Computed values

[rSCAN] Zr2Rh [I4/mmm] (remark: doubtful: it includes the strain energy of another functional's geometry): ΔE_f = -0.6 eV per atom